Simulation summary

A carbon dopant on a nitrogen site (site 1 of 4) in GeSi₂N₄ (space group P2₁/m) (1 in 16) was studied in GGA-PBE, where its M_tot per cell equals 1 μB and its highest spin moment of any atom equals 0.233 μB.

An iodine dopant on a tellurium site (next to 3 Mo) in WMoSe₃Te (space group P3m1) (1 in 6) was studied in GGA-PBE (remark: doubtful), where its M_tot per cell equals 0.197 μB and its highest spin moment of any atom equals 0.053 μB.